sapphire (Al₂O₃), C-vacancy pair (C(Al)–V(O)), charge +1, atom: C with 2 O at 1.34 to 1.35 Å, part of the defect by r²SCAN ΔSCF (remark: such values missed their lab check) => initial-state component of the C 1s XPS chemical shift, referenced to carbon substituting for aluminum in the +1 charge state -2.85 eV
clean (100) surface of silicon with p(2×2) ordering of buckled dimers, C atom (bonded to H, 2 C and Co; one of 4 alike) of intact adsorbed CoCp(CO)2, adsorbed at a surface density of 0.85 × 10¹⁴ per cm² by r²SCAN ΔSCF on r²SCAN+rVV10 geometries (remark: not checked against measurements; partly dissociated, with a bond stretched by over 18%) => initial-state part of the C 1s shift (relative to C bonded to H, 2 C and Co in gaseous CoCp(CO)2) 0.99 eV
bare amorphous InGaZnO4, C atom (bonded to 2 O, and to O of the surface) of intact adsorbed CO2, coverage 0.86 per nm² by r²SCAN ΔSCF on r²SCAN+rVV10 geometries (remark: not checked against measurements; one small patch, and a learned potential made the glass; a bond of the surface opens) => C 1s initial-state shift vs. C bound to 2 O in CO₂(g) 0.96 eV
bare Cu(111), C atom (in C6H16NSi; bonded to 3 H and C; one of 4 alike) of reacted SiH3(NiPr2) (split into C6H16NSi (on Cu) and H (on Cu)), coverage 1.14 per nm² by r²SCAN ΔSCF on r²SCAN+rVV10 geometries (remark: not checked against measurements; other products may be lower) => C 1s core-level shift in the initial-state approximation (referenced to C bonded to 3 H and C in gas-phase SiH₃(NiPr₂), with the pre-adsorption work function added) 0.90 eV